Calculated properties

rev-vdW-DF2 predicts that cyclo[CH(SiCl3)CHCHCHCH] adsorbed on Si/Ti-terminated C54-TiSi2(131) (axes a < b < c) (remark: this method missed its lab check on binding energies; some starts fell apart, so it may be short-lived) has a Gibbs free energy change on adsorption (harmonic) at 200 °C and 10 Pa of -0.46 eV, a Gibbs free energy change on adsorption (harmonic) at 300 °C and 10 Pa of -0.16 eV and a Gibbs free energy change on adsorption (harmonic) at 400 °C and 10 Pa of 0.14 eV. optB88-vdW//rev-vdW-DF2 gives CH3OH adsorbed on Si-terminated ZrSi2(021) (axes c < a < b) (remark: the same calculation in rev-vdW-DF2 missed its lab check on binding energies) a Gibbs free energy change on adsorption (harmonic) at 200 °C and 10 Pa of 0.41 eV, a Gibbs free energy change on adsorption (harmonic) at 300 °C and 10 Pa of 0.65 eV and a Gibbs free energy change on adsorption (harmonic) at 400 °C and 10 Pa of 0.88 eV. r2SCAN+rVV10//rev-vdW-DF2 predicts that IrO2 adsorbed on the Ir(100) surface (remark: the same calculation in rev-vdW-DF2 missed its lab check on binding energies) has a Gibbs free energy change on adsorption (harmonic) at 200 °C and 10 Pa of -4.05 eV, a Gibbs free energy change on adsorption (harmonic) at 300 °C and 10 Pa of -3.76 eV and a Gibbs free energy change on adsorption (harmonic) at 400 °C and 10 Pa of -3.48 eV. r2SCAN+rVV10//rev-vdW-DF2 gives CH3I/Ni2Al3(10-11) (Al-terminated) (remark: the same calculation in rev-vdW-DF2 missed its lab check on binding energies) a Gibbs free energy change on adsorption (harmonic) at 200 °C and 10 Pa of 0.41 eV, a Gibbs free energy change on adsorption (harmonic) at 300 °C and 10 Pa of 0.62 eV and a Gibbs free energy change on adsorption (harmonic) at 400 °C and 10 Pa of 0.83 eV. optB88-vdW//rev-vdW-DF2 gives PF3 adsorbed on the Rh(100) surface (remark: the same calculation in rev-vdW-DF2 missed its lab check on binding energies) a Gibbs free energy change on adsorption (harmonic) at 200 °C and 10 Pa of -0.59 eV, a Gibbs free energy change on adsorption (harmonic) at 300 °C and 10 Pa of -0.34 eV and a Gibbs free energy change on adsorption (harmonic) at 400 °C and 10 Pa of -0.10 eV. RPBE//rev-vdW-DF2 predicts that Zn(C2H5)2 adsorbed on the W(110) surface (remark: the same calculation in rev-vdW-DF2 missed its lab check on binding energies; some starts fell apart, so it may be short-lived) has a Gibbs free energy change on adsorption (harmonic) at 200 °C and 10 Pa of 0.71 eV, a Gibbs free energy change on adsorption (harmonic) at 300 °C and 10 Pa of 0.98 eV and a Gibbs free energy change on adsorption (harmonic) at 400 °C and 10 Pa of 1.24 eV. RPBE//rev-vdW-DF2 gives Al(CH3)F2 adsorbed on the Al/Ru termination of RuAl(110) (remark: the same calculation in rev-vdW-DF2 missed its lab check on binding energies) a Gibbs free energy change on adsorption (harmonic) at 200 °C and 10 Pa of 0.53 eV, a Gibbs free energy change on adsorption (harmonic) at 300 °C and 10 Pa of 0.80 eV and a Gibbs free energy change on adsorption (harmonic) at 400 °C and 10 Pa of 1.07 eV. RPBE//rev-vdW-DF2 gives Al(N(CH3)2)2Cp adsorbed on Al-terminated NiAl(100) (remark: the same calculation in rev-vdW-DF2 missed its lab check on binding energies; an adsorbate's ring lies on the surface, and has nearly left its metal) a Gibbs free energy change on adsorption (harmonic) at 200 °C and 10 Pa of -0.14 eV, a Gibbs free energy change on adsorption (harmonic) at 300 °C and 10 Pa of 0.25 eV and a Gibbs free energy change on adsorption (harmonic) at 400 °C and 10 Pa of 0.63 eV. r2SCAN+rVV10//rev-vdW-DF2 predicts that SiI3CH3 adsorbed on the Si/Ti termination of Ti5Si3(0001) (remark: the same calculation in rev-vdW-DF2 missed its lab check on binding energies; run without spin, with rev-vdW-DF2's change with spin added; the program warned about an electronic state; some starts fell apart, so it may be short-lived) has a Gibbs free energy change on adsorption (harmonic) at 200 °C and 10 Pa of -0.44 eV, a Gibbs free energy change on adsorption (harmonic) at 300 °C and 10 Pa of -0.17 eV and a Gibbs free energy change on adsorption (harmonic) at 400 °C and 10 Pa of 0.10 eV. rev-vdW-DF2 predicts that AlH2(acac) adsorbed on Al/Cu-terminated θ-CuAl2(101) (acac: acetylacetonate) (remark: this method missed its lab check on binding energies) has a Gibbs free energy change on adsorption (harmonic) at 200 °C and 10 Pa of -0.03 eV, a Gibbs free energy change on adsorption (harmonic) at 300 °C and 10 Pa of 0.29 eV and a Gibbs free energy change on adsorption (harmonic) at 400 °C and 10 Pa of 0.61 eV. optB88-vdW//rev-vdW-DF2 gives AlCl3 adsorbed on Al/Cu-terminated η2-CuAl(001) (axes b < c < a) (remark: the same calculation in rev-vdW-DF2 missed its lab check on binding energies) a Gibbs free energy change on adsorption (harmonic) at 200 °C and 10 Pa of -1.02 eV, a Gibbs free energy change on adsorption (harmonic) at 300 °C and 10 Pa of -0.77 eV and a Gibbs free energy change on adsorption (harmonic) at 400 °C and 10 Pa of -0.53 eV.